Simulation summary

* InGaScSb3 [I4mm]: GGA-PBE formation energy from the elements -0.25 eV/atom
* Zn2HfSnO6 [R3]: GGA-PBEsol c33 252.9 GPa, c44 76.53 GPa, ν (Hill average) 0.313, longitudinal sound velocity vl (polycrystalline) 6.158 km/s, shear sound speed (polycrystalline) 3.211 km/s, Debye temperature from elastic wave velocities 475.5 K